According to r2SCAN+rVV10, the reaction Si2Cl6(g) → Si2Cl5* + Cl* (dissociative adsorption; the two halves go to facing atoms of two dimer rows) at whichever two nearby dimer atoms give the lowest path (bare Ge and bare Ge) on 2×1-reconstructed clean Ge(001) (surface cell area 2.56 nm²) (remark: not checked against measurements) has a reactant adsorption energy (negative if bound) of -0.69 eV, a reaction energy relative to the separated reactants of -1.51 eV and a best-site reaction energy, separated reactants to product (best of the sites found) of -1.96 eV.
According to RPBE//r2SCAN+rVV10, the reaction O-AlMe2* + H2O2 → O-AlMe(OMe)* + H2O (oxidant's insertion; following O-H* + AlMe3 → O-AlMe2* + CH4; the grafted Al is bonded to one O and one OH of the surface) on α-cristobalite SiO2(101) with 4.9 single silanols per nm² (1.63 nm² cell) (remark: not checked against measurements) has an E_ads before reaction (negative = bound) of -0.33 eV, a ΔE_rxn (separated reactants → separated products) of -3.93 eV, a reaction energy from isolated reactants to adsorbed products (before desorption) of -4.36 eV and a gaseous product desorption energy of 0.43 eV.
At the r2SCAN+rVV10 level, the reaction N-H* + Co(iPr-amd)2 → N-Co(iPr-amd)* + HiPr-amd (first ligand exchange; iPr-amd = N,N'-diisopropylacetamidinato) on β-Si3N4(0001) with 6.0 NH2 and 6.0 NH per nm² (1.50 nm² cell) (remark: not checked against measurements; a structure isn't fully relaxed) shows a reactant adsorption energy (negative if bound) of -0.97 eV, a ΔE_rxn from the separated reactants to the separated products of 0.45 eV, a reaction energy at the most stable site found, from separated reactants to separated products of 0.03 eV and a reaction energy from separated reactants to adsorbed products, before desorption of -0.57 eV.